## trigonal Si2CGe (space group P3m1, #156)
HSEsol+SOC results
average volume per atom: 14.9 A^3/atom

## rhombohedral ZnSiN2 (zinc silicon nitride) (space group R-3m, #166)
DFT-PBEsol results
average volume per atom: 8.5 A^3/atom